Computed values

Formula  Space group  Functional  Result
SiSn  P3m1  DFT (LDA)  modulus of rigidity (Hill average) 43.06 GPa; Young's modulus E in the Hill approximation 106.2 GPa; C11 129.8 GPa; C12 40.47 GPa; C13 28.22 GPa
Sr3Fe2O4Cl2  I4/mmm, tetragonal  PET-OMat-S (machine-learned potential)  modulus of rigidity (Hill average) 34.83 GPa; Young's modulus E in the Hill approximation 87.98 GPa; C11 140.6 GPa; C12 84.53 GPa; C13 28.36 GPa; C33 64.92 GPa
Lu4P3Bi  Pm-3m, cubic  DFT-r2SCAN  modulus of rigidity (Hill average) 58.61 GPa; Young's modulus E in the Hill approximation 141.6 GPa; C11 194.7 GPa; C12 23.72 GPa; C44 45.34 GPa; Poisson's ratio (Voigt–Reuss–Hill average) 0.208
Ga3Al3P4N2  P3m1, trigonal  PET-OMAD-S (machine-learned potential)  modulus of rigidity (Hill average) 48.24 GPa; Young's modulus E in the Hill approximation 124.8 GPa; C11 165.6 GPa; C12 65.73 GPa; C13 57.73 GPa; C33 216.4 GPa
LiAg2TaSe4  P-42m  PET-OMat-S (machine-learned potential)  modulus of rigidity (Hill average) 14.25 GPa; Young's modulus E in the Hill approximation 33.29 GPa; C11 45.06 GPa; C12 6.47 GPa; C13 4.10 GPa; C33 33.06 GPa
SrAuAs (strontium gold arsenide)  P63/mmc, hexagonal  PET-OMat-S (machine-learned potential)  modulus of rigidity (Hill average) 30.12 GPa; Young's modulus E in the Hill approximation 76.63 GPa; C11 126.6 GPa; C12 53.56 GPa; C13 27.97 GPa; C33 67.27 GPa
AgCu2TiSe4 (silver copper titanium selenide)  I-42m, tetragonal  SevenNet-l3i5 (machine-learned potential)  modulus of rigidity (Hill average) 12.03 GPa; Young's modulus E in the Hill approximation 33.64 GPa; C11 65.85 GPa; C12 49.50 GPa; C13 49.72 GPa; C33 64.52 GPa
Cd2Hg4Se3Te3  P3m1, trigonal  Stillinger-Weber (force field)  modulus of rigidity (Hill average) 18.50 GPa; Young's modulus E in the Hill approximation 49.04 GPa; C11 73.42 GPa; C12 34.36 GPa; C13 31.97 GPa; C33 76.88 GPa
Sr-Mg-Ag compound SrMg2Ag4  I4/mmm, tetragonal  PET-OMat-S (machine-learned potential)  modulus of rigidity (Hill average) 20.62 GPa; Young's modulus E in the Hill approximation 54.75 GPa; C11 88.77 GPa; C12 49.61 GPa; C13 28.49 GPa; C33 87.85 GPa
Zr6GeSb  Pm-3  MACE-MPA-0 (machine-learned potential)  modulus of rigidity (Hill average) 53.99 GPa; Young's modulus E in the Hill approximation 138.9 GPa; C11 201.2 GPa; C12 61.93 GPa; C44 45.50 GPa; Poisson's ratio (Voigt–Reuss–Hill average) 0.286
In8P4As3Sb  P3m1, trigonal  MACE-MPA-0 (machine-learned potential)  modulus of rigidity (Hill average) 22.76 GPa; Young's modulus E in the Hill approximation 60.12 GPa; C11 86.53 GPa; C12 46.42 GPa; C13 33.15 GPa; C33 104.8 GPa
TlVN2 (thallium vanadium nitride)  Fd-3m, cubic  SG4  modulus of rigidity (Hill average) 23.67 GPa; Young's modulus E in the Hill approximation 66.51 GPa; C11 134.9 GPa; C12 107.5 GPa; C44 34.10 GPa
NaLuTe2 (sodium lutetium telluride)  R-3m, rhombohedral  DFT-r2SCAN  modulus of rigidity (Hill average) 22.05 GPa; Young's modulus E in the Hill approximation 54.27 GPa; C11 74.18 GPa; C12 18.56 GPa; C13 18.20 GPa
Zr2MoSi2  P4/mbm  PET-OMAD-S (machine-learned potential)  modulus of rigidity (Hill average) 95.43 GPa; Young's modulus E in the Hill approximation 237.9 GPa; C11 278.6 GPa; C12 122.4 GPa; C13 99.18 GPa; C33 222.6 GPa
TiAu6Pb  C2/m  PET-OMAD-S (machine-learned potential)  modulus of rigidity (Hill average) 19.62 GPa; Young's modulus E in the Hill approximation 54.97 GPa; Poisson's ratio (Voigt–Reuss–Hill average) 0.401; polycrystalline longitudinal sound velocity 2.710 km s⁻¹; polycrystalline shear wave velocity 1.103 km s⁻¹; Debye temperature ΘD from the average sound velocity 140.6 K
BeHg3S4  P-43m  PET-MAD-S 1.6 (machine-learned potential)  modulus of rigidity (Hill average) 23.24 GPa; Young's modulus E in the Hill approximation 62.19 GPa; C11 83.34 GPa; C12 54.41 GPa; C44 31.93 GPa; Poisson's ratio (Voigt–Reuss–Hill average) 0.338